Ba2SnSb2 in Cmc21, no. 36, at a temperature of 300 K; r2SCAN+rVV10; lattice thermal conductivity: 1.1 W/(m K); isotopically pure lattice thermal conductivity: 1.1 W/(m K); lattice thermal conductivity in 100 nm grains: 0.86 W/(m K); lattice thermal diffusivity: 1.1 mm²/s; isochoric heat capacity: 1.07 MJ/(m³ K); heat capacity weighted anharmonic linewidth percent of frequency: 2.1
2H-CuInO2; DFT (r2SCAN); rms displacement at 298 K (Cu, c): 0.074 Å; rms displacement at 298 K (Cu, perpendicular to c): 0.129 Å; rms displacement at 298 K (In, c): 0.099 Å; rms displacement at 298 K (In, perpendicular to c): 0.066 Å; rms displacement at 298 K (O, c): 0.078 Å; rms displacement at 298 K (O, perpendicular to c): 0.087 Å